Within GGA-PBEsol, a neutral O vacancy (site 5 of 10) in Lu4AlNbO10 (Cc) (32-atom cell, from the pure elements) (remark: doubtful: it includes the strain energy of another functional's geometry) is found to have a defect formation enthalpy ΔHf of 6.00 eV.